Simulation summary

compound	system	functional	remark	result
amorphous Si3N4 with 4.3 NH2 and 4.3 NH per nm²	reaction [C6H4N3]* + Ru(tmm)(CO)3 → [C6H4N3]Ru(tmm)(CO)2* + CO (Ru(tmm)(CO)3 = tricarbonyl(trimethylenemethane)ruthenium) at a full inhibitor layer of benzotriazole (bound by benzotriazole + NH2* → C6H4N3* + NH3; 3.4 per nm²), less one molecule per cell,, 1.16 nm² cell, gas at 10 Pa	transition-state theory on r2SCAN+rVV10	not checked against measurements; from a constrained structure, not a true saddle; its edge-sharing tetrahedra may be unusually reactive; one patch of a glass that a learned potential made; the slab has a lower form; with estimated vibrations	log10(r$_{net}$ / s⁻¹) per site at 150 °C, competing reactions neglected -15.9; log10(r$_{net}$ / s⁻¹) per site at 250 °C, competing reactions neglected -12.9; log10(r$_{net}$ / s⁻¹) per site at 350 °C, competing reactions neglected -10.9
OH-terminated amorphous HfO$_{2}$ (6.7 OH nm⁻²)	reaction Hf(NMe2)4 → HfC8H24N4(H)* (in which the surface's O-H bond parts, with what it took from the surface in brackets; Hf(NMe2)4 = tetrakis(dimethylamido)hafnium) at a full inhibitor layer of (diethylamino)trimethylsilane (bound by SiMe3(NEt2) + H* → SiC3H9* + C4H11N; 2.5 per nm²), less one molecule per cell,, 1.19 nm² supercell, gas pressure 10 Pa	transition-state theory on optB88-vdW//r2SCAN+rVV10	not checked against measurements; a product has no bond to the surface, and might desorb; one patch of a glass that a learned potential made; the product can fall back, so it assumes a further step that takes 1 s; with estimated vibrations	log10(r$_{net}$ / s⁻¹) per site at 150 °C, competing reactions neglected -9.8; log10(r$_{net}$ / s⁻¹) per site at 250 °C, competing reactions neglected -11.8; log10(r$_{net}$ / s⁻¹) per site at 350 °C, competing reactions neglected -13.2
Cu$_{2}$O(100) with 5.6×10¹⁴ cm⁻² bridging OH (copper native oxide model)	reaction O-H* + HfCp(OMe)3 → O-Hf(OMe)3* + CpH (HfCp(OMe)3 = (cyclopentadienyl)trimethoxohafnium), 1.43 nm² supercell, gas pressure 10 Pa	transition-state theory on rev-vdW-DF2//r2SCAN+rVV10	this method missed its lab check on sticking probabilities; with estimated vibrations	log10(r$_{net}$ / s⁻¹) per site at 150 °C, competing reactions neglected -2.5; log10(r$_{net}$ / s⁻¹) per site at 250 °C, competing reactions neglected -2.9; log10(r$_{net}$ / s⁻¹) per site at 350 °C, competing reactions neglected -3.1; log10(r$_{net}$ / s⁻¹) per site at 450 °C, competing reactions neglected -3.2
OH-terminated amorphous Al$_{2}$O$_{3}$ (7.2 OH nm⁻²)	reaction O-H* + MoO2Cl2 → O-MoO2Cl* + HCl at a full inhibitor layer of phenol (bound by phenol + OH* → C6H5O* + H2O; 3.6 per nm²), less one molecule per cell,, 1.11 nm² supercell, gas pressure 10 Pa	transition-state theory on optB88-vdW//r2SCAN+rVV10	not checked against measurements; one patch of a glass that a learned potential made; the slab has a lower form; with estimated vibrations	log10(r$_{net}$ / s⁻¹) per site at 250 °C, competing reactions neglected 1.3; log10(r$_{net}$ / s⁻¹) per site at 400 °C, competing reactions neglected 0.8; log10(r$_{net}$ / s⁻¹) per site at 550 °C, competing reactions neglected 0.5
bare tungsten(110)	reaction Mo(cht)(CO)3 → C10H7MoO3* + H* (by C-H scission; Mo(cht)(CO)3 = tricarbonyl(cycloheptatriene)molybdenum) at a full inhibitor layer of 3-hexyne (bound by hexyne → C6H9* + ½ H2; 3.4 per nm²), 1.48 nm² supercell, gas pressure 10 Pa	transition-state theory on rev-vdW-DF2//r2SCAN+rVV10	not checked against measurements; assumes that the H is carried off; from a constrained structure, not a true saddle; the top may be a constrained point on the way into the layer; with estimated vibrations	log10(r$_{net}$ / s⁻¹) per site at 150 °C, competing reactions neglected -39.3; log10(r$_{net}$ / s⁻¹) per site at 250 °C, competing reactions neglected -32.6; log10(r$_{net}$ / s⁻¹) per site at 350 °C, competing reactions neglected -28.1
clean (001) surface of C54-type TiSi$_{2}$	reaction HfCp2Me2 → Hf(C5H5)Me2* + C5H5* (HfCp2Me2 = bis(cyclopentadienyl)dimethylhafnium), 1.57 nm² supercell, gas pressure 10 Pa	transition-state theory on optB88-vdW//r2SCAN+rVV10	r2SCAN+rVV10 missed its lab check on sticking probabilities; a lower, reacted state exists; other bonds change too; the product can fall back, so it assumes a further step that takes 1 s; the saddle may be that of another motion; the slab has a lower form	log10(r$_{net}$ / s⁻¹) per site at 150 °C, competing reactions neglected 4.1; log10(r$_{net}$ / s⁻¹) per site at 250 °C, competing reactions neglected 4.1; log10(r$_{net}$ / s⁻¹) per site at 350 °C, competing reactions neglected 3.7; log10(r$_{net}$ / s⁻¹) per site at 450 °C, competing reactions neglected 1.2
bare Co(0001)	reaction Ru(tmm)(CO)3 → Ru(tmm)(CO)2* + CO* (Ru(tmm)(CO)3 = tricarbonyl(trimethylenemethane)ruthenium) at a full inhibitor layer of (dimethylamino)trimethylsilane (bound by SiMe3(NMe2) → SiC5H14N* + ½ H2; 2.0 per nm²), 1.47 nm² cell, gas at 10 Pa	transition-state theory on optB88-vdW//r2SCAN+rVV10	not checked against measurements; from a constrained structure, not a true saddle; the inhibitors move aside, over an unknown barrier; the top may be a constrained point on the way into the layer; with estimated vibrations	log10(r$_{net}$ / s⁻¹) per site at 150 °C, competing reactions neglected 2.9; log10(r$_{net}$ / s⁻¹) per site at 250 °C, competing reactions neglected 1.9; log10(r$_{net}$ / s⁻¹) per site at 350 °C, competing reactions neglected 1.2
bare ruthenium(0001)	reaction HfCl4 → HfCl3* + Cl*, 1.01 nm² supercell, gas pressure 10 Pa	transition-state theory on optB88-vdW//r2SCAN+rVV10	r2SCAN+rVV10 missed its lab check on sticking probabilities; the product can fall back, so it assumes a further step that takes 1 s; the saddle may be that of another motion	log10(r$_{net}$ / s⁻¹) per site at 150 °C, competing reactions neglected -0.5; log10(r$_{net}$ / s⁻¹) per site at 250 °C, competing reactions neglected -0.4; log10(r$_{net}$ / s⁻¹) per site at 350 °C, competing reactions neglected -0.3; log10(r$_{net}$ / s⁻¹) per site at 450 °C, competing reactions neglected -0.3
amorphous SiO$_{2}$ with a methylated surface, used as a model of SiOCH, having 2.8 Si-CH$_{3}$ and 1.4 OH per square nanometer	reaction [C4H11O3Si]* + Ru(tmm)(CO)3 → [C4H11O3Si]Ru(tmm)(CO)2* + CO (Ru(tmm)(CO)3 = tricarbonyl(trimethylenemethane)ruthenium) at a full inhibitor layer of butyltrihydroxysilane (bound by Si(nBu)(OH)3 → SiC4H11O3* + H*; 2.8 per nm²), less one molecule per cell,, 1.45 nm² supercell, gas pressure 10 Pa	transition-state theory on r2SCAN+rVV10	not checked against measurements; an unconfirmed saddle; one patch of a glass that a learned potential made; the slab may have a lower form; with estimated vibrations	log10(r$_{net}$ / s⁻¹) per site at 150 °C, competing reactions neglected -15.8; log10(r$_{net}$ / s⁻¹) per site at 250 °C, competing reactions neglected -12.9; log10(r$_{net}$ / s⁻¹) per site at 350 °C, competing reactions neglected -10.9
TiN (100), bare	reaction [C5H7O2]* + RuCp2 → C5H5* + [C5H7O2]Ru(C5H5)* (RuCp2 = bis(cyclopentadienyl)ruthenium) at a full inhibitor layer of acetylacetone (enol) (bound by Hacac → C5H7O2* + ½ H2; 3.4 per nm²), less one molecule per cell,, 1.78 nm² supercell, gas pressure 10 Pa	transition-state theory on optB88-vdW//r2SCAN+rVV10	not checked against measurements; from a constrained structure, not a true saddle; the final products' energy is unknown; with estimated vibrations	log10(r$_{net}$ / s⁻¹) per site at 150 °C, competing reactions neglected -50.9; log10(r$_{net}$ / s⁻¹) per site at 250 °C, competing reactions neglected -41.1; log10(r$_{net}$ / s⁻¹) per site at 350 °C, competing reactions neglected -34.4
4H-SiC(0001), with one OH on each top Si atom	reaction O-H* + SiMe3(NMe2) → O-SiMe3* + HNMe2 (SiMe3(NMe2) = (dimethylamino)trimethylsilane), 0.98 nm² cell, gas at 10 Pa	transition-state theory on HSE06-D3(BJ)//r2SCAN+rVV10	r2SCAN+rVV10 missed its lab check on sticking probabilities; a higher saddle may lie on the way; on the hexagonally stacked one of this polytype's two terraces	log10(r$_{net}$ / s⁻¹) per site at 150 °C, competing reactions neglected -19.3; log10(r$_{net}$ / s⁻¹) per site at 250 °C, competing reactions neglected -16.6; log10(r$_{net}$ / s⁻¹) per site at 350 °C, competing reactions neglected -14.8; log10(r$_{net}$ / s⁻¹) per site at 450 °C, competing reactions neglected -13.4
w-CoO(0001) with a bridging OH density of 5.7 × 10¹⁴ cm⁻² (Co native oxide model)	reaction [C2H3O2]* + MoO2Cl2 → Cl* + [C2H3O2]MoO2Cl* at a full inhibitor layer of acetic acid (bound by AcOH + OH* → C2H3O2* + H2O; 5.7 per nm²), less one molecule per cell,, 1.40 nm² supercell, gas pressure 10 Pa	transition-state theory on optB88-vdW//r2SCAN+rVV10	not checked against measurements; from a constrained structure, not a true saddle; the product can fall back, so it assumes a further step that takes 1 s; this method nearly closes the oxide's gap; with estimated vibrations	log10(r$_{net}$ / s⁻¹) per site at 250 °C, competing reactions neglected -10.8; log10(r$_{net}$ / s⁻¹) per site at 400 °C, competing reactions neglected -8.5; log10(r$_{net}$ / s⁻¹) per site at 550 °C, competing reactions neglected -8.6
amorphous WO3 with 4.1 OH per nm² (a model of tungsten's native oxide)	reaction O-H* + Ru(EtCp)2 → O-Ru(EtCp)* + EtCpH (Ru(EtCp)2 = bis(ethylcyclopentadienyl)ruthenium) at a full inhibitor layer of (dimethylamino)trimethylsilane (bound by SiMe3(NMe2) + H* → SiC3H9* + C2H7N; 2.7 per nm²), 1.46 nm² cell, gas at 10 Pa	transition-state theory on optB88-vdW//r2SCAN+rVV10	not checked against measurements; a higher saddle may lie on the way; an unconfirmed saddle; one patch of a glass that a learned potential made; with estimated vibrations	log10(r$_{net}$ / s⁻¹) per site at 150 °C, competing reactions neglected -31.5; log10(r$_{net}$ / s⁻¹) per site at 250 °C, competing reactions neglected -25.6; log10(r$_{net}$ / s⁻¹) per site at 350 °C, competing reactions neglected -21.7
bare copper(111)	reaction Si(nBu)(OH)3 → Si(nBu)(OH)2* + OH* (Si(nBu)(OH)3 = butyltrihydroxysilane), 0.88 nm² supercell, gas pressure 10 Pa	transition-state theory on rev-vdW-DF2//r2SCAN+rVV10	this method missed its lab check on sticking probabilities; crowded by its periodic images; the product can fall back, so it assumes a further step that takes 1 s; with estimated vibrations	log10(r$_{net}$ / s⁻¹) per site at 150 °C, competing reactions neglected -16.5; log10(r$_{net}$ / s⁻¹) per site at 250 °C, competing reactions neglected -16.2; log10(r$_{net}$ / s⁻¹) per site at 350 °C, competing reactions neglected -16.0; log10(r$_{net}$ / s⁻¹) per site at 450 °C, competing reactions neglected -15.8
OH-terminated amorphous TiO$_{2}$ (4.1 OH nm⁻²)	reaction O-H* + Ru(EtCp)2 → O-Ru(EtCp)* + EtCpH (Ru(EtCp)2 = bis(ethylcyclopentadienyl)ruthenium) at a full inhibitor layer of 3-hexyne (bound by hexyne + H* → C6H11*; 2.7 per nm²), 1.46 nm² supercell, gas pressure 10 Pa	transition-state theory on rev-vdW-DF2//r2SCAN+rVV10	not checked against measurements; an unconfirmed saddle; one patch of a glass that a learned potential made; the separated products may be too high; with estimated vibrations	log10(r$_{net}$ / s⁻¹) per site at 150 °C, competing reactions neglected -35.1; log10(r$_{net}$ / s⁻¹) per site at 250 °C, competing reactions neglected -28.7; log10(r$_{net}$ / s⁻¹) per site at 350 °C, competing reactions neglected -24.3
bare molybdenum(110)	reaction HfCl4 → HfCl4* (between the inhibitors) at a full inhibitor layer of (dimethylamino)trimethylsilane (bound by SiMe3(NMe2) → SiC5H14N* + ½ H2; 2.0 per nm²), 1.54 nm² supercell, gas pressure 10 Pa	transition-state theory on optB88-vdW//r2SCAN+rVV10	not checked against measurements; from a constrained structure, not a true saddle; the inhibitors move aside, over an unknown barrier; the top may be a constrained point on the way into the layer; with estimated vibrations	log10(r$_{net}$ / s⁻¹) per site at 150 °C, competing reactions neglected 1.4; log10(r$_{net}$ / s⁻¹) per site at 250 °C, competing reactions neglected 0.4; log10(r$_{net}$ / s⁻¹) per site at 350 °C, competing reactions neglected -1.7